Relaxed structures from a DFT study of these cases:
- H2 adsorbed on AlN(0001), with NH2 on three in four of the top Al atoms and NH3 on the rest, carrying the product of N-H* + Mo(NMe2)4 → N-Mo(NMe2)3* + HNMe2
- the reaction Mo(NMe2)3* + H2 → MoH(NMe2)2* + HNMe2 on AlN(0001), with NH2 on three in four of the top Al atoms and NH3 on the rest, carrying the product of N-H* + Mo(NMe2)4 → N-Mo(NMe2)3* + HNMe2

They can include metastable forms and reference structures, such as a clean host or a free molecule. Learned potentials proposed many of the starting structures, and made any amorphous part.

A slab (Al48C6H53MoN63), relaxed in r2SCAN+rVV10 with the first 57 atoms held:
171
Lattice="10.7517 0 0 -5.3759 9.3113 0 0 0 32.5" pbc="T T F"
H 1.787 0.009 6
H -0.886 1.552 6
H 1.786 3.095 6
H 7.163 3.113 6
H 4.49 4.656 6
H 1.787 6.216 6
H 7.163 6.199 6
H -0.885 7.759 6
H 1.787 9.303 6
N 7.169 0.002 7.022
N 4.48 1.552 7.023
N 9.854 1.552 7.022
N 1.793 3.106 7.022
N 7.169 3.103 7.022
N -0.896 4.656 7.023
N 4.478 4.656 7.022
N -3.583 6.209 7.023
N 1.793 6.206 7.022
N -0.897 7.76 7.023
N 4.48 7.759 7.023
N -3.583 9.31 7.023
Al 3.621 0.063 7.587
Al 0.896 1.552 7.617
Al 6.199 1.552 7.587
Al 3.62 3.04 7.587
Al -1.755 3.167 7.587
Al 0.823 4.656 7.587
Al 6.272 4.656 7.617
Al -1.755 6.144 7.587
Al 3.62 6.271 7.587
Al 0.896 7.76 7.617
Al 6.199 7.759 7.587
Al 3.621 9.248 7.587
N 3.584 0 9.482
N 8.96 0 9.482
N 0.896 1.552 9.482
N 6.272 1.552 9.482
N -1.792 3.104 9.482
N 3.584 3.104 9.482
N 0.896 4.656 9.482
N 6.272 4.656 9.482
N -1.792 6.208 9.482
N 3.584 6.208 9.482
N -4.48 7.759 9.482
N 0.896 7.759 9.482
Al 1.792 0 10.07
Al 7.168 0 10.07
Al -0.896 1.552 10.07
Al 4.48 1.552 10.07
Al 1.792 3.104 10.07
Al 7.168 3.104 10.07
Al -0.896 4.656 10.07
Al 4.48 4.656 10.07
Al -3.584 6.208 10.07
Al 1.792 6.208 10.07
Al -0.896 7.759 10.07
Al 4.48 7.759 10.07
N 1.789 0.005 11.948
N 1.788 3.101 11.948
N -0.898 4.654 11.948
N 1.791 6.21 11.948
N -0.891 7.756 11.948
N 1.791 9.307 11.949
N -0.893 1.554 11.953
N 4.481 1.555 11.957
N 7.17 3.109 11.951
N 4.483 4.657 11.953
N 7.166 6.203 11.952
N 4.479 7.758 11.96
Al 8.957 0.006 12.565
Al 0.894 1.553 12.579
Al 6.282 1.554 12.56
Al -1.791 3.107 12.578
Al 3.577 3.11 12.56
Al 0.891 4.657 12.554
Al 6.273 4.654 12.586
Al -1.791 6.204 12.57
Al 3.579 6.203 12.568
Al -4.472 7.759 12.562
Al 0.898 7.758 12.576
Al -1.794 9.305 12.551
N 8.958 0.001 14.448
N 6.281 1.553 14.439
N 3.569 3.107 14.445
N 0.891 4.659 14.426
N -1.787 6.205 14.446
N -4.472 7.764 14.443
N -1.791 9.308 14.428
N 0.898 1.559 14.461
N -1.784 3.106 14.462
N 6.266 4.651 14.465
N 3.573 6.202 14.462
N 0.9 7.753 14.453
Al 4.486 1.549 14.952
Al 1.771 3.122 15.049
Al 4.482 7.759 14.979
Al 1.804 0.007 15.068
Al 9.856 1.55 15.076
Al 7.177 3.106 15.096
Al 4.48 4.646 15.078
Al -0.884 4.658 15.068
Al -3.582 6.204 15.073
Al 1.766 6.197 15.057
Al -0.896 7.765 15.056
Al 1.794 9.307 15.084
N 1.895 0.121 16.928
N 9.895 1.404 16.914
N 4.44 1.579 16.89
N 1.753 3.2 16.942
N 7.249 3.154 16.932
N 4.56 4.531 16.924
N 7.051 6.208 16.934
N 4.609 7.798 16.918
N -0.845 7.857 16.882
N 1.811 9.192 16.94
N -0.846 4.725 16.971
N 1.774 6.119 16.962
H -1.296 5.621 17.146
H 3.532 1.165 17.183
H 4.548 2.565 17.183
H -1.569 4.057 17.245
H 2.748 5.896 17.155
H 5.374 7.16 17.214
H 0.92 8.783 17.227
H 4.863 8.765 17.161
H 1.024 0.537 17.259
H 5.2 1.025 17.273
H 1.475 2.291 17.296
H 2.716 3.261 17.25
H 5.333 5.064 17.31
H 7.254 5.262 17.262
H -2.972 6.782 17.345
H 1.678 7.07 17.319
H 7.258 0.763 17.434
H 9.098 0.963 17.355
H 7.925 2.6 17.433
H 3.735 7.622 17.404
H -3.417 8.558 17.434
H -0.547 2.155 17.526
H 6.434 3.304 17.509
H -0.346 7.203 17.468
H -1.48 8.389 17.454
H 3.804 4.627 17.593
Mo 0.83 4.653 18.512
H -1.65 6.651 18.886
H 3.215 2.704 19.301
H 4.19 6.161 19.349
H 1.57 1.689 19.384
N -0.01 3.082 19.408
N 2.62 4.723 19.389
H 8.777 2.272 19.469
H -0.031 0.973 19.568
H 4.541 3.836 19.614
H -1.886 4.042 19.566
H 2.551 6.819 19.609
C 0.594 1.839 19.839
C 3.477 3.63 19.811
C 3.213 5.98 19.828
C -1.113 6.748 19.826
C -1.389 3.119 19.866
N 0.032 5.858 19.878
H -0.827 7.804 19.952
H -1.825 6.515 20.631
H 0.719 1.814 20.933
H 3.379 3.451 20.892
H 3.401 5.972 20.912
H -1.441 3.04 20.961
C 0.385 5.671 21.283
H 1.239 5.006 21.381
H -0.455 5.238 21.844
H 0.625 6.632 21.761

A slab (Al48C6H53MoN63), relaxed in r2SCAN+rVV10 with the first 57 atoms held:
171
Lattice="10.7517 0 0 -5.3759 9.3113 0 0 0 32.5" pbc="T T F"
H 1.787 0.009 6
H -0.886 1.552 6
H 1.786 3.095 6
H 7.163 3.113 6
H 4.49 4.656 6
H 1.787 6.216 6
H 7.163 6.199 6
H -0.885 7.759 6
H 1.787 9.303 6
N 7.169 0.002 7.022
N 4.48 1.552 7.023
N 9.854 1.552 7.022
N 1.793 3.106 7.022
N 7.169 3.103 7.022
N -0.896 4.656 7.023
N 4.478 4.656 7.022
N -3.583 6.209 7.023
N 1.793 6.206 7.022
N -0.897 7.76 7.023
N 4.48 7.759 7.023
N -3.583 9.31 7.023
Al 3.621 0.063 7.587
Al 0.896 1.552 7.617
Al 6.199 1.552 7.587
Al 3.62 3.04 7.587
Al -1.755 3.167 7.587
Al 0.823 4.656 7.587
Al 6.272 4.656 7.617
Al -1.755 6.144 7.587
Al 3.62 6.271 7.587
Al 0.896 7.76 7.617
Al 6.199 7.759 7.587
Al 3.621 9.248 7.587
N 3.584 0 9.482
N 8.96 0 9.482
N 0.896 1.552 9.482
N 6.272 1.552 9.482
N -1.792 3.104 9.482
N 3.584 3.104 9.482
N 0.896 4.656 9.482
N 6.272 4.656 9.482
N -1.792 6.208 9.482
N 3.584 6.208 9.482
N -4.48 7.759 9.482
N 0.896 7.759 9.482
Al 1.792 0 10.07
Al 7.168 0 10.07
Al -0.896 1.552 10.07
Al 4.48 1.552 10.07
Al 1.792 3.104 10.07
Al 7.168 3.104 10.07
Al -0.896 4.656 10.07
Al 4.48 4.656 10.07
Al -3.584 6.208 10.07
Al 1.792 6.208 10.07
Al -0.896 7.759 10.07
Al 4.48 7.759 10.07
N 1.789 0.005 11.948
N 1.788 3.101 11.948
N -0.899 4.654 11.948
N 1.791 6.211 11.949
N -0.891 7.757 11.948
N 1.791 9.307 11.949
N -0.894 1.553 11.953
N 4.481 1.554 11.957
N 7.17 3.109 11.952
N 4.483 4.657 11.952
N 7.166 6.203 11.952
N 4.479 7.758 11.96
Al 8.957 0.005 12.565
Al 0.894 1.553 12.578
Al 6.282 1.554 12.561
Al -1.791 3.106 12.578
Al 3.579 3.111 12.559
Al 0.89 4.657 12.552
Al 6.273 4.653 12.586
Al -1.791 6.205 12.569
Al 3.581 6.203 12.567
Al -4.473 7.759 12.561
Al 0.897 7.759 12.576
Al -1.793 9.305 12.552
N 8.957 0 14.448
N 6.282 1.553 14.44
N 3.571 3.108 14.444
N 0.89 4.658 14.425
N -1.786 6.207 14.445
N -4.472 7.765 14.441
N -1.79 9.309 14.43
N 0.897 1.559 14.46
N -1.784 3.106 14.462
N 6.266 4.651 14.465
N 3.574 6.201 14.459
N 0.899 7.753 14.455
Al 4.487 1.55 14.954
Al 1.773 3.121 15.043
Al 1.767 6.196 15.049
Al 4.482 7.758 14.98
Al 1.804 0.007 15.067
Al 9.855 1.548 15.075
Al 7.177 3.107 15.097
Al 4.48 4.647 15.083
Al -0.885 4.657 15.065
Al -3.582 6.205 15.069
Al -0.896 7.766 15.06
Al 1.794 9.307 15.085
N 1.886 0.131 16.926
N 9.896 1.398 16.912
N 4.445 1.59 16.893
N 1.77 3.2 16.936
N 7.262 3.157 16.933
N 4.566 4.534 16.927
N 7.056 6.219 16.929
N 4.615 7.786 16.917
N -0.863 7.862 16.889
N 1.807 9.186 16.939
N -0.861 4.74 16.969
N 1.771 6.114 16.951
H -1.269 5.662 17.12
H 1.005 0.54 17.242
H 3.54 1.179 17.192
H 4.551 2.579 17.18
H 2.733 3.315 17.23
H -1.618 4.113 17.248
H 2.738 5.869 17.158
H 5.395 7.159 17.203
H 0.914 8.785 17.23
H 4.85 8.755 17.167
H 5.208 1.041 17.278
H 1.542 2.276 17.29
H 5.355 5.055 17.298
H 7.257 5.276 17.266
H -2.964 6.796 17.328
H 1.69 7.066 17.31
H 7.271 0.747 17.446
H 9.101 0.96 17.357
H 7.943 2.593 17.419
H 3.752 7.581 17.41
H -1.496 8.41 17.447
H -3.425 8.574 17.442
H -0.536 2.145 17.526
H 6.452 3.295 17.519
H -0.343 7.248 17.499
H 3.833 4.631 17.628
Mo 0.831 4.645 18.473
H -1.696 6.514 18.871
H 1.581 1.654 19.342
H 4.285 6.12 19.35
H 3.211 2.688 19.379
N 0.006 3.054 19.355
N 2.68 4.726 19.359
H 8.814 2.224 19.534
H -1.881 3.996 19.46
H 2.653 6.828 19.502
H -0.014 0.962 19.629
H 4.556 3.795 19.683
C 0.626 1.835 19.83
C -1.362 3.115 19.836
N 0.072 5.892 19.841
C 3.279 5.978 19.784
C -1.167 6.645 19.811
C 3.48 3.629 19.86
H -0.998 7.724 19.962
H -1.845 6.318 20.613
H 0.8 1.866 20.916
H -1.391 3.147 20.935
H 3.356 3.49 20.947
H 3.415 6.021 20.876
C 0.52 5.833 21.227
H 1.396 5.198 21.324
H 0.759 6.835 21.615
H -0.272 5.424 21.871

A slab (Al48C6H53MoN63, net moment 2 μB), relaxed in r2SCAN+rVV10 with the first 57 atoms held:
171
Lattice="10.7517 0 0 -5.3759 9.3113 0 0 0 32.5" pbc="T T F"
H 1.787 0.009 6
H -0.886 1.552 6
H 1.786 3.095 6
H 7.163 3.113 6
H 4.49 4.656 6
H 1.787 6.216 6
H 7.163 6.199 6
H -0.885 7.759 6
H 1.787 9.303 6
N 7.169 0.002 7.022
N 4.48 1.552 7.023
N 9.854 1.552 7.022
N 1.793 3.106 7.022
N 7.169 3.103 7.022
N -0.896 4.656 7.023
N 4.478 4.656 7.022
N -3.583 6.209 7.023
N 1.793 6.206 7.022
N -0.897 7.76 7.023
N 4.48 7.759 7.023
N -3.583 9.31 7.023
Al 3.621 0.063 7.587
Al 0.896 1.552 7.617
Al 6.199 1.552 7.587
Al 3.62 3.04 7.587
Al -1.755 3.167 7.587
Al 0.823 4.656 7.587
Al 6.272 4.656 7.617
Al -1.755 6.144 7.587
Al 3.62 6.271 7.587
Al 0.896 7.76 7.617
Al 6.199 7.759 7.587
Al 3.621 9.248 7.587
N 3.584 0 9.482
N 8.96 0 9.482
N 0.896 1.552 9.482
N 6.272 1.552 9.482
N -1.792 3.104 9.482
N 3.584 3.104 9.482
N 0.896 4.656 9.482
N 6.272 4.656 9.482
N -1.792 6.208 9.482
N 3.584 6.208 9.482
N -4.48 7.759 9.482
N 0.896 7.759 9.482
Al 1.792 0 10.07
Al 7.168 0 10.07
Al -0.896 1.552 10.07
Al 4.48 1.552 10.07
Al 1.792 3.104 10.07
Al 7.168 3.104 10.07
Al -0.896 4.656 10.07
Al 4.48 4.656 10.07
Al -3.584 6.208 10.07
Al 1.792 6.208 10.07
Al -0.896 7.759 10.07
Al 4.48 7.759 10.07
N 1.79 0.006 11.949
N 1.789 3.101 11.948
N -0.899 4.654 11.948
N 1.791 6.211 11.95
N -0.891 7.758 11.948
N 1.79 9.308 11.95
N -0.893 1.553 11.953
N 4.481 1.554 11.958
N 7.169 3.109 11.952
N 4.484 4.656 11.951
N 7.166 6.203 11.952
N 4.479 7.758 11.959
Al 8.956 0.005 12.564
Al 0.894 1.553 12.579
Al 6.282 1.555 12.563
Al -1.791 3.106 12.577
Al 3.579 3.111 12.559
Al 0.89 4.656 12.551
Al 6.272 4.653 12.586
Al -1.791 6.206 12.568
Al 3.582 6.202 12.566
Al -4.473 7.76 12.56
Al 0.896 7.76 12.576
Al -1.793 9.305 12.555
N 6.282 1.554 14.443
N 3.572 3.108 14.444
N 0.889 4.656 14.424
N -1.785 6.208 14.444
N -4.472 7.766 14.439
N -1.789 9.309 14.434
N 3.581 9.31 14.447
N 0.898 1.56 14.461
N -1.784 3.105 14.461
N 6.266 4.651 14.465
N 3.575 6.2 14.457
N 0.897 7.754 14.456
Al 4.487 1.551 14.959
Al 1.775 3.121 15.042
Al 1.77 6.196 15.04
Al 4.483 7.756 14.979
Al 1.803 0.007 15.068
Al 9.855 1.547 15.075
Al 7.177 3.108 15.099
Al 4.481 4.646 15.091
Al -0.887 4.656 15.06
Al -3.582 6.206 15.065
Al -0.895 7.765 15.067
Al 1.794 9.307 15.085
N 1.878 0.138 16.926
N 9.893 1.391 16.909
N 4.448 1.604 16.898
N 1.781 3.208 16.938
N 7.273 3.161 16.936
N 4.571 4.533 16.933
N 1.766 6.109 16.937
N 7.059 6.231 16.924
N 4.62 7.776 16.913
N -0.887 7.86 16.9
N 1.799 9.178 16.938
N -0.881 4.758 16.965
H -1.242 5.704 17.094
H 0.992 0.546 17.23
H 3.545 1.195 17.204
H 4.552 2.598 17.176
H 2.741 3.361 17.229
H 2.721 5.836 17.166
H 5.414 7.16 17.191
H 4.838 8.746 17.171
H 0.903 8.786 17.228
H 5.213 1.062 17.287
H 1.584 2.274 17.288
H -1.67 4.173 17.251
H 5.371 5.048 17.287
H 7.254 5.29 17.27
H -2.953 6.806 17.312
H 1.702 7.064 17.296
H 9.099 0.951 17.354
H 7.952 2.587 17.411
H 3.77 7.542 17.412
H -1.518 8.437 17.431
H -3.438 8.584 17.449
H 7.279 0.73 17.458
H -0.536 2.133 17.529
H 6.462 3.291 17.523
H -0.349 7.298 17.542
H 3.861 4.625 17.669
Mo 0.818 4.652 18.433
H -1.811 6.294 18.881
H 1.619 1.656 19.296
N 0.022 3.033 19.308
N 2.756 4.77 19.311
H 4.386 6.127 19.322
H 2.768 6.881 19.336
H -1.89 3.922 19.385
H 8.868 2.161 19.611
H 3.207 2.729 19.558
H 0.043 0.956 19.657
C 3.352 6.031 19.702
C 0.677 1.844 19.808
C -1.331 3.093 19.819
N 0.066 5.929 19.784
C -1.257 6.526 19.786
H 4.554 3.823 19.873
H -1.209 7.622 19.886
C 3.461 3.703 19.979
H -1.85 6.16 20.636
H 3.428 6.153 20.796
H 0.888 1.915 20.886
H -1.334 3.225 20.912
H 3.258 3.655 21.065
C 0.63 6.092 21.116
H 1.517 5.479 21.237
H 0.886 7.14 21.329
H -0.103 5.784 21.875

A slab (Al48C6H53MoN63), relaxed in r2SCAN+rVV10 with the first 57 atoms held:
171
Lattice="10.7517 0 0 -5.3759 9.3113 0 0 0 32.5" pbc="T T F"
H 1.787 0.009 6
H -0.886 1.552 6
H 1.786 3.095 6
H 7.163 3.113 6
H 4.49 4.656 6
H 1.787 6.216 6
H 7.163 6.199 6
H -0.885 7.759 6
H 1.787 9.303 6
N 7.169 0.002 7.022
N 4.48 1.552 7.023
N 9.854 1.552 7.022
N 1.793 3.106 7.022
N 7.169 3.103 7.022
N -0.896 4.656 7.023
N 4.478 4.656 7.022
N -3.583 6.209 7.023
N 1.793 6.206 7.022
N -0.897 7.76 7.023
N 4.48 7.759 7.023
N -3.583 9.31 7.023
Al 3.621 0.063 7.587
Al 0.896 1.552 7.617
Al 6.199 1.552 7.587
Al 3.62 3.04 7.587
Al -1.755 3.167 7.587
Al 0.823 4.656 7.587
Al 6.272 4.656 7.617
Al -1.755 6.144 7.587
Al 3.62 6.271 7.587
Al 0.896 7.76 7.617
Al 6.199 7.759 7.587
Al 3.621 9.248 7.587
N 3.584 0 9.482
N 8.96 0 9.482
N 0.896 1.552 9.482
N 6.272 1.552 9.482
N -1.792 3.104 9.482
N 3.584 3.104 9.482
N 0.896 4.656 9.482
N 6.272 4.656 9.482
N -1.792 6.208 9.482
N 3.584 6.208 9.482
N -4.48 7.759 9.482
N 0.896 7.759 9.482
Al 1.792 0 10.07
Al 7.168 0 10.07
Al -0.896 1.552 10.07
Al 4.48 1.552 10.07
Al 1.792 3.104 10.07
Al 7.168 3.104 10.07
Al -0.896 4.656 10.07
Al 4.48 4.656 10.07
Al -3.584 6.208 10.07
Al 1.792 6.208 10.07
Al -0.896 7.759 10.07
Al 4.48 7.759 10.07
N 1.789 0.005 11.948
N 1.788 3.101 11.948
N -0.898 4.654 11.948
N 1.791 6.21 11.949
N -0.891 7.756 11.948
N 1.791 9.307 11.949
N -0.893 1.554 11.953
N 4.481 1.555 11.957
N 7.17 3.109 11.952
N 4.483 4.657 11.953
N 7.167 6.203 11.952
N 4.479 7.758 11.961
Al 8.957 0.006 12.564
Al 0.894 1.553 12.578
Al 6.282 1.554 12.56
Al -1.79 3.107 12.578
Al 3.578 3.11 12.559
Al 0.891 4.657 12.553
Al 6.273 4.654 12.585
Al -1.791 6.204 12.569
Al 3.579 6.203 12.567
Al -4.472 7.759 12.561
Al 0.898 7.758 12.576
Al -1.793 9.305 12.551
N 8.958 0.001 14.447
N 6.281 1.553 14.439
N 3.569 3.108 14.445
N 0.891 4.659 14.426
N -1.787 6.205 14.446
N -4.471 7.764 14.443
N -1.791 9.309 14.428
N 0.898 1.559 14.46
N -1.784 3.106 14.462
N 6.267 4.651 14.465
N 3.572 6.202 14.461
N 0.9 7.753 14.454
Al 4.486 1.55 14.951
Al 1.77 3.121 15.047
Al 4.482 7.759 14.978
Al 1.804 0.007 15.067
Al 9.856 1.549 15.074
Al 7.177 3.106 15.095
Al 4.48 4.647 15.077
Al -0.884 4.657 15.068
Al -3.581 6.204 15.071
Al 1.766 6.196 15.056
Al -0.896 7.766 15.056
Al 1.794 9.306 15.084
N 1.892 0.127 16.927
N 9.899 1.403 16.912
N 4.443 1.583 16.89
N 1.763 3.201 16.94
N 7.254 3.155 16.931
N 4.566 4.535 16.924
N 7.054 6.211 16.933
N 4.608 7.798 16.917
N -0.846 7.859 16.882
N 1.812 9.192 16.939
N -0.846 4.725 16.972
N 1.772 6.116 16.962
H -1.285 5.627 17.144
H 1.015 0.538 17.25
H 3.536 1.169 17.186
H 4.549 2.569 17.182
H 2.728 3.315 17.227
H -1.577 4.067 17.246
H 2.747 5.896 17.156
H 5.375 7.162 17.214
H 0.92 8.785 17.227
H 4.858 8.766 17.158
H 5.205 1.031 17.272
H 1.543 2.278 17.3
H 5.349 5.063 17.299
H 7.262 5.267 17.263
H -2.969 6.789 17.338
H 1.675 7.067 17.318
H 7.261 0.762 17.434
H 9.101 0.972 17.36
H 7.935 2.599 17.425
H 3.734 7.619 17.402
H -3.418 8.567 17.438
H -0.529 2.153 17.518
H 6.443 3.299 17.514
H -0.345 7.208 17.47
H -1.48 8.392 17.453
H 3.82 4.645 17.601
Mo 0.831 4.645 18.511
H -1.654 6.638 18.88
H 3.217 2.704 19.306
H 1.575 1.677 19.371
N -0.004 3.073 19.407
N 2.619 4.722 19.39
H 4.186 6.166 19.353
H 8.782 2.268 19.454
H -0.025 0.965 19.573
H 4.543 3.838 19.607
H -1.875 4.035 19.585
H 2.544 6.818 19.61
C 0.604 1.83 19.835
C 3.481 3.631 19.811
C 3.208 5.981 19.83
C -1.118 6.738 19.819
C -1.382 3.105 19.867
N 0.026 5.849 19.875
H -0.833 7.795 19.943
H -1.831 6.508 20.625
H 0.74 1.809 20.928
H 3.389 3.457 20.893
H 3.394 5.973 20.914
H -1.433 3.004 20.961
C 0.377 5.665 21.28
H 1.23 4.997 21.381
H -0.464 5.237 21.843
H 0.621 6.626 21.755

A slab (Al48C6H53MoN63), relaxed in r2SCAN+rVV10 with the first 57 atoms held:
171
Lattice="10.7517 0 0 -5.3759 9.3113 0 0 0 32.5" pbc="T T F"
H 1.787 0.009 6
H -0.886 1.552 6
H 1.786 3.095 6
H 7.163 3.113 6
H 4.49 4.656 6
H 1.787 6.216 6
H 7.163 6.199 6
H -0.885 7.759 6
H 1.787 9.303 6
N 7.169 0.002 7.022
N 4.48 1.552 7.023
N 9.854 1.552 7.022
N 1.793 3.106 7.022
N 7.169 3.103 7.022
N -0.896 4.656 7.023
N 4.478 4.656 7.022
N -3.583 6.209 7.023
N 1.793 6.206 7.022
N -0.897 7.76 7.023
N 4.48 7.759 7.023
N -3.583 9.31 7.023
Al 3.621 0.063 7.587
Al 0.896 1.552 7.617
Al 6.199 1.552 7.587
Al 3.62 3.04 7.587
Al -1.755 3.167 7.587
Al 0.823 4.656 7.587
Al 6.272 4.656 7.617
Al -1.755 6.144 7.587
Al 3.62 6.271 7.587
Al 0.896 7.76 7.617
Al 6.199 7.759 7.587
Al 3.621 9.248 7.587
N 3.584 0 9.482
N 8.96 0 9.482
N 0.896 1.552 9.482
N 6.272 1.552 9.482
N -1.792 3.104 9.482
N 3.584 3.104 9.482
N 0.896 4.656 9.482
N 6.272 4.656 9.482
N -1.792 6.208 9.482
N 3.584 6.208 9.482
N -4.48 7.759 9.482
N 0.896 7.759 9.482
Al 1.792 0 10.07
Al 7.168 0 10.07
Al -0.896 1.552 10.07
Al 4.48 1.552 10.07
Al 1.792 3.104 10.07
Al 7.168 3.104 10.07
Al -0.896 4.656 10.07
Al 4.48 4.656 10.07
Al -3.584 6.208 10.07
Al 1.792 6.208 10.07
Al -0.896 7.759 10.07
Al 4.48 7.759 10.07
N 1.789 0.005 11.948
N 1.788 3.101 11.948
N -0.899 4.654 11.948
N 1.791 6.211 11.949
N -0.891 7.757 11.948
N 1.791 9.307 11.949
N -0.894 1.553 11.953
N 4.481 1.554 11.957
N 7.17 3.109 11.952
N 4.483 4.657 11.952
N 7.166 6.203 11.952
N 4.479 7.758 11.96
Al 8.957 0.005 12.565
Al 0.894 1.553 12.578
Al 6.282 1.554 12.561
Al -1.791 3.106 12.578
Al 3.579 3.111 12.559
Al 0.89 4.657 12.552
Al 6.273 4.653 12.586
Al -1.791 6.205 12.569
Al 3.581 6.203 12.567
Al -4.473 7.759 12.561
Al 0.897 7.759 12.576
Al -1.793 9.305 12.552
N 8.957 0 14.448
N 6.282 1.553 14.44
N 3.571 3.108 14.444
N 0.891 4.658 14.425
N -1.786 6.207 14.445
N -4.472 7.765 14.441
N -1.79 9.309 14.43
N 0.897 1.559 14.46
N -1.784 3.105 14.462
N 6.266 4.651 14.465
N 3.574 6.201 14.459
N 0.899 7.753 14.455
Al 4.487 1.55 14.954
Al 1.773 3.121 15.043
Al 1.767 6.196 15.049
Al 4.482 7.758 14.98
Al 1.804 0.007 15.067
Al 9.855 1.548 15.075
Al 7.177 3.107 15.097
Al 4.48 4.647 15.083
Al -0.885 4.657 15.065
Al -3.582 6.205 15.069
Al -0.896 7.766 15.061
Al 1.794 9.307 15.085
N 1.886 0.132 16.927
N 9.897 1.398 16.912
N 4.445 1.591 16.893
N 1.771 3.201 16.936
N 7.262 3.157 16.933
N 4.567 4.534 16.927
N 7.056 6.219 16.929
N 4.614 7.786 16.917
N -0.863 7.862 16.889
N 1.807 9.185 16.939
N -0.861 4.74 16.969
N 1.771 6.114 16.951
H -1.269 5.661 17.12
H 1.005 0.541 17.242
H 3.54 1.18 17.192
H 4.551 2.579 17.18
H 2.734 3.32 17.227
H -1.617 4.112 17.248
H 2.738 5.87 17.158
H 5.394 7.159 17.204
H 0.914 8.785 17.23
H 4.85 8.755 17.167
H 5.208 1.042 17.277
H 1.55 2.275 17.29
H 5.356 5.055 17.297
H 7.258 5.276 17.266
H -2.964 6.796 17.328
H 1.689 7.066 17.31
H 7.272 0.747 17.446
H 9.102 0.961 17.358
H 7.942 2.593 17.419
H 3.752 7.582 17.41
H -1.496 8.411 17.447
H -3.425 8.575 17.443
H -0.533 2.145 17.525
H 6.452 3.295 17.519
H -0.344 7.248 17.499
H 3.835 4.633 17.629
Mo 0.831 4.645 18.473
H -1.697 6.513 18.87
H 4.285 6.122 19.35
H 1.587 1.659 19.352
H 3.216 2.691 19.373
N 0.007 3.054 19.356
N 2.681 4.727 19.358
H 8.815 2.222 19.534
H -1.882 3.994 19.457
H 2.653 6.829 19.503
H -0.009 0.962 19.626
H 4.557 3.799 19.688
C 0.627 1.837 19.833
C -1.362 3.114 19.835
N 0.072 5.893 19.84
C 3.279 5.979 19.784
C -1.168 6.643 19.81
C 3.48 3.63 19.859
H -1.002 7.722 19.964
H -1.846 6.313 20.611
H 0.792 1.866 20.921
H -1.392 3.148 20.934
H 3.351 3.485 20.945
H 3.415 6.022 20.876
C 0.52 5.835 21.226
H 1.397 5.201 21.323
H 0.758 6.837 21.613
H -0.271 5.425 21.871
